Computed values

- CH₃CHCH₂ adsorbed on Si-terminated MnP-type RhSi(011) (axes b < a < c): rev-vdW-DF2 (remark: this method missed its lab check on binding energies) harmonic free energy of adsorption at 10 Pa (200 °C) 0.39 eV, harmonic free energy of adsorption at 10 Pa (300 °C) 0.67 eV, harmonic free energy of adsorption at 10 Pa (400 °C) 0.94 eV
- the reaction CpH* → (Cp)* + H* on Si-terminated ZrSi2(021) (axes c < a < b): optB88-vdW//rev-vdW-DF2 (remark: the same calculation in rev-vdW-DF2 missed its lab check) activation barrier from the adsorbed reactant 1.03 eV, energy of the transition state relative to the gas-phase reactant -0.41 eV
- AlMe2Cl adsorbed on Si(111), with one CH3 on each top Si atom, coverage 0.87 per nm², intact: r2SCAN+rVV10 shortest nonbonded distance from adsorbate Al to surface C 2.87 Å, largest change in Al-Cl bond length on adsorption 0.016 Å
- gas-phase dipolar dissociation e⁻ + MoBr(CO) → MoBr⁻ + CO⁺ + e⁻: B2GP-PLYP-D3(BJ)//ωB97X-D3(BJ) (remark: not checked against measurements) thermochemical threshold energy at 0 K 14.27 eV
- the gas-phase reaction HfCpCl3 + cyclo[OSiH2OSiH2OSiH2OSiH2] → Hf(OSiH2OSiH2OSiH2OSiH2Cl)CpCl2, second reactant: a molecular model of a siloxane ring of four Si; surface modeled: silica: transition-state theory with Eckart tunneling on ωB97M-V//ωB97X-D3(BJ) (remark: not checked against measurements; part of the path wasn't followed, so the barrier may be higher) log10 of the reaction probability per collision (100 °C, high-pressure limit) -15.8, log10 of the reaction probability per collision (200 °C, high-pressure limit) -14.1, log10 of the reaction probability per collision (300 °C, high-pressure limit) -12.9, log10 of the reaction probability per collision (400 °C, high-pressure limit) -12.1
- polar orthorhombic ZrO₂ with Ce substituting for 6.25% of the cations, one Zr₃₀Ce₂O₆₄ quasi-random supercell as a single-domain (001) film, equibiaxial strain of -2%, Voigt axes set with 1 on the long axis and 3 on the polarization vector counted from the fluorite structure: DFT-PBEsol (remark: not checked against measurements) elastic constant C11 416 GPa, elastic constant C22 377 GPa, elastic constant C33 392 GPa, elastic constant C23 147 GPa, elastic constant C13 140 GPa, elastic constant C12 191 GPa
- InGaZnO₄ [P2/m], Pt-for-Ga substitution, Ga and Zn ordered in rows, charge 0, spin 1/2, about Cs symmetry, nucleus: Ga with 5 O at 1.88 to 2.14 Å, 5.46 Å from the atom with the most spin: DFT-HSE06 quadrupole coupling eQVzz/h of ⁶⁹Ga 7.11 MHz, field-gradient asymmetry η 0.43, net spin on the atom (in its Voronoi cell) 0.001 electrons
- (0001)-oriented 4H-SiC with a single OH attached to every outermost silicon atom, Cl atom (bonded to Al; accepting an H bond from O; one of 3 alike) of intact adsorbed AlCl3, adsorption density 1.02 nm⁻²: PBEsol ΔSCF on r2SCAN+rVV10 geometries (remark: its lab check passed, but had no case like this; an idealized termination) core-level Cl 2p3/2 binding energy (from the vacuum level of the adsorbate-free surface, calibrated to one measured line) 202.89 eV
- the reaction CH2CHO* + O* → CH2CO* + OH* on Mo(110): rev-vdW-DF2 (remark: this method missed its lab check) activation barrier from the separately adsorbed reactants 1.61 eV
- monoclinic HfO₂ (space group P21/c) in which aluminum substitutes for 6.25% of the cations, filling one by one consecutive cation layers normal to b of the polar phase, and 1.56% of the oxygen sites are left empty to compensate, no applied stress or strain, modeled with a Hf₃₀Al₂O₆₃ cell: DFT-PBEsol mean static permittivity (at fixed strain) 18.4, lowest principal static permittivity (at fixed strain) 16.3, middle principal static permittivity (at fixed strain) 18.9, highest principal static permittivity (at fixed strain) 20.1
- gas-phase dissociative ionization e⁻ + ZnEtCl → ZnCl + C2H5⁺ + 2 e⁻: B2GP-PLYP-D3(BJ)//ωB97X-D3(BJ) (remark: not checked against measurements) thermochemical threshold energy at 0 K 10.98 eV
- Hf₀.₅Zr₀.₅O₂:(Sc,Nb) in the polar Pca2₁ phase, on 12.5% and 12.5% of cation sites respectively, zero external stress, one special quasi-random Hf₁₂Zr₁₂Sc₄Nb₄O₆₄ cell, domain-wall-free switching with interchange of the spacer and polar layers: r2SCAN+rVV10 (remark: not checked against measurements; another path to the same state is lower) switching barrier 77.1 meV per formula unit
- a free-standing (110) film of 5 cation layers cut from tetragonal (P42/nmc) HfO2, indexed on a 3.6 × 3.6 × 5.2 Å cell, bare, held to its symmetry: HSE06 on r2SCAN+rVV10 geometries (remark: not checked against measurements; keeps its phase only while its symmetry is held; the k-mesh can miss a band edge) electron affinity (from the bulk band edge, mean of both faces) 2.77 eV
- a-SiCN:H with 39 at.% H (modeled as Si₃₆N₂₂C₂₈H₅₄), reaction Si-CH3 + NH3 → Si-NH2 + CH4 of one molecule with one Si-CH3 bond, typical-bond average, N = 3: r2SCAN+rVV10 (remark: barely checked against measurements; the glass is a bond-switching model; probably about 0.2 eV too low, to judge by coupled cluster on molecules) transition-state energy (relative to the free gas and the empty glass) 2.17 eV
- amorphous In-Ga-Zn oxide (In:Ga:Zn = 3:1:2), In atom (bonded to 5 O; to 6 O without the defect; 2.10 Å from the defect) at an O vacancy holding one H (charge -1; as H on metal; the missing O was bonded to 3 In and 1 Zn; nearest metals In at 1.7 Å, In at 2.1 Å, In at 2.5 Å, In at 2.7 Å and Zn at 3.7 Å): DFT-r2SCAN (remark: not checked against measurements; a learned potential made the glass; it may ionize in a larger cell; metals trap two of the electrons, and in HSE06 such forms are almost never as stable as charge +1; without the cell's charged background, about 0.2 eV higher per unit of positive charge; with the core hole its sign may differ) initial-state In 1s binding-energy shift (relative to its element's mean in the defect-free film) 0.31 eV, initial-state In 1s binding-energy shift (relative to the same atom without the defect) 0.42 eV
- vacancy-compensated Cd-doped HfO₂ (monoclinic, P21/c) with 9.38% Cd on cation sites and 4.69% vacancies on O sites, fully relaxed, single Hf₂₉Cd₃O₆₁ SQS: DFT (LDA) (remark: not checked against measurements) mean optical permittivity 4.92
- electron-induced dipolar dissociation of gaseous SeO₂Cl into O⁻ and SeOCl⁺: ωB97M-V//ωB97X-D3(BJ) (remark: not checked against measurements) thermochemical threshold energy at 0 K 10.38 eV
- gas-phase reaction WCl₆ + HI → WCl₅I + HCl: CCSD(T)//ωB97X-D3(BJ) (remark: the same calculation in ωB97M-V missed its lab check on transition metals' reaction enthalpies) reaction enthalpy at 298 K 1.8 kJ/mol
- In-Ga-Zn oxide (amorphous, 1:1:2 metal atomic ratio), Ga atom (neighbours O at 1.81, 1.85, 1.88 and 1.94 Å; nearest metal Zn at 2.82 Å; 2.52 Å from the defect) at interstitial H (charge 0; as H on metal; nearest metals Zn at 1.8 Å, Zn at 1.8 Å, Ga at 2.5 Å, Zn at 2.9 Å and Zn at 3.0 Å): HSE06 on r2SCAN geometries (remark: a learned potential made the glass; the structure isn't a minimum in HSE06; this form is never the stable one in HSE06) net s spin on the atom (in its PAW sphere) -0.003 electrons, net p spin on the atom (in its PAW sphere) -0.005 electrons, net d spin on the atom (in its PAW sphere) -0.001 electrons
- the gas-phase dissociative electron attachment e⁻ + AlCl3(PH3) → AlCl2(PH3)⁻ (as loosely held pieces) + Cl: B2GP-PLYP-D3(BJ)//ωB97X-D3(BJ) (remark: not checked against measurements) thermochemical threshold energy at 0 K 3.33 eV
- reaction Ti(N(CH3)2)(Cp)* → Ti(N(CH3)2)* + (Cp)* on Si-terminated TiSi(210) (axes b < c < a): rev-vdW-DF2 Ti-C distance in the transition state (breaking bond) 3.43 Å, magnitude of the transition state's imaginary frequency (rigid slab) 60 cm-1, net Bader charge on the adsorbate in the transition state -0.09 e, zero-point correction to the forward barrier -0.08 eV
- HfO₂:Cr (Pca2₁, 18.8% cation-site substitution, 4.69% of O sites vacant for charge balance), fully relaxed, single Hf₂₆Cr₆O₆₁ SQS: DFT-r2SCAN (remark: not checked against measurements; uncertain, as one strain is very soft) Hill bulk modulus 171 GPa, Hill shear modulus 80 GPa
- Cu(111)/Pca2_1-Hf₀.₅Zr₀.₅O₂(111)/Cu(111) junction in short circuit, thickness: 6 cation planes, alloy: ordered, electrodes: fcc Cu strained to the film, model: abrupt single-domain, P reference: cubic fluorite, plane numbering: along P: r2SCAN+rVV10 (remark: not checked against measurements; the electrode is strained by up to 5.7%) density of states at the Fermi level in cation plane 1 0.032 per eV per cation, density of states at the Fermi level in cation plane 2 0.0018 per eV per cation, density of states at the Fermi level in cation plane 3 0.00011 per eV per cation, density of states at the Fermi level in cation plane 4 0.00026 per eV per cation, density of states at the Fermi level in cation plane 5 0.0042 per eV per cation, density of states at the Fermi level in cation plane 6 0.086 per eV per cation
- MoS₂ [P6₃/mmc], 2H, uniaxial tensile stress along [21̄1̄0]: r2SCAN+rVV10 (remark: the structure may change to another form before the highest stress) transverse strain (perpendicular to the load and to [0001], at 15.3% tensile strain) -5.3 %, transverse strain (perpendicular to the load and to [0001], at 15.6% tensile strain) -5.3 %, transverse strain (perpendicular to the load and to [0001], at 15.9% tensile strain) -5.5 %, transverse strain (perpendicular to the load and to [0001], at 16.2% tensile strain) -5.6 %, transverse strain (perpendicular to the load and to [0001], at 16.9% tensile strain) -6.0 %, transverse strain (perpendicular to the load and to [0001], at 17.5% tensile strain) -6.5 %
- amorphous gallium-zinc oxide (1:2 Ga:Zn), O atom (bonded to 1 Ga and 2 Zn; 3.47 Å from the defect) at interstitial H (charge -1; as a hydroxyl; nearest metals Zn at 2.5 Å, Zn at 2.7 Å, Zn at 2.8 Å, Ga at 2.9 Å and Ga at 3.0 Å): DFT-r2SCAN (remark: not checked against measurements; a learned potential made the glass; it may ionize in a larger cell; metals trap two of the electrons, and in HSE06 such forms are almost never as stable as charge +1; without the cell's charged background, about 0.2 eV higher per unit of positive charge; with the core hole its sign may differ) initial-state O 1s binding-energy shift (relative to its element's mean in the defect-free film) -0.65 eV, initial-state O 1s binding-energy shift (relative to the same atom without the defect) -0.15 eV
- Al on N's site in a stack of monoclinic ZrO2(010) between TiN(001) electrodes with 5.5 more O per nm², 2.0 Å from the electrode's outer plane at interface 1, at a site bonded to 5 Ti, 9.2×10¹³ per cm²: DFT-r2SCAN (remark: one site in one model; the defect moves or rebonds away from this site; includes another atom's leaving its site; only its sign was checked against measurements) shift of the electron barrier (positive if the effective work function rises) -0.37 eV
- In-Ga-Zn oxide (amorphous, 2:1:1 metal atomic ratio), 17 non-hydroxyl O atoms (those within 4 Å of the defect) at an O vacancy holding two H (charge +2; as one H on metal and a hydroxyl; the missing O was bonded to 3 In; nearest metals In at 1.9 Å, In at 2.1 Å, In at 2.3 Å, In at 3.1 Å and Ga at 3.3 Å): DFT-r2SCAN (remark: not checked against measurements; a learned potential made the glass; without the cell's charged background, about 0.2 eV higher per unit of positive charge) mean initial-state O 1s binding-energy shift (relative to the same atoms without the defect) 0.21 eV
- the reaction Ir(C2H5)Cl2* → Ir(C2H4)Cl2* + H* on Ir(111): rev-vdW-DF2 (remark: further bonds break past the saddle) C-H distance in the transition state (breaking bond) 1.34 Å, magnitude of the transition state's imaginary frequency (rigid slab) 160 cm-1, net Bader charge on the adsorbate in the transition state -0.27 e, zero-point correction to the forward barrier -0.12 eV
- elementary step SiF₄* + * → SiF₃* + F* on Mo₃Si(110) with Si termination: harmonic transition-state theory on r2SCAN+rVV10//rev-vdW-DF2 (remark: the same calculation in rev-vdW-DF2 missed its lab check on barriers) log10 of the forward rate constant in s⁻¹ (200 °C) 3.4, log10 of the forward rate constant in s⁻¹ (300 °C) 4.8, log10 of the forward rate constant in s⁻¹ (400 °C) 5.8, log10 of the backward rate constant in s⁻¹ (300 °C, per site at unit coverages) 2.7, log10 of the reaction probability per collision from the gas (300 °C) -7.9
- gas-phase reaction Ru(C2H5)Cp(CO) + Si(OOH)(OSiH3)3 → RuH(OOSi(OSiH3)3)(C2H5)Cp(CO), second reactant: a molecular model of a hydroperoxide; surface modeled: silica: transition-state theory with Eckart tunneling on r2SCAN-D4//ωB97X-D3(BJ) (remark: not checked against measurements) log10 of the rate constant in cm³ molecule⁻¹ s⁻¹ (100 °C, high-pressure limit) -20.2, log10 of the rate constant in cm³ molecule⁻¹ s⁻¹ (200 °C, high-pressure limit) -19.6, log10 of the rate constant in cm³ molecule⁻¹ s⁻¹ (300 °C, high-pressure limit) -19.2, log10 of the rate constant in cm³ molecule⁻¹ s⁻¹ (400 °C, high-pressure limit) -18.8
- decomposition of SiH₂N(CH₃)₂* into N(CH₃)₂* + SiH₂* on the Si-terminated (021) facet of TiSi₂ in the C49 structure (cell axes a < c < b): rev-vdW-DF2 (remark: not checked against measurements) reaction energy (each species adsorbed separately) -0.27 eV
- aqueous cleavage of the Si-O bond of Si(OH)2F-OSiH3 (a cluster model of SiO2) by water (helped by NH4⁺), with 3 extra explicit water molecules and 1 M etchant, via an associative route: r2SCAN-D4/SMD//B3LYP-D4 (remark: this method missed its lab check) Gibbs energy barrier at 25 °C (largest rise from the reactants or any minimum reached first) 54.6 kJ/mol, log10 of the Eyring rate per bond in s⁻¹ (25 °C, 1 mol/L of etchant) 3.2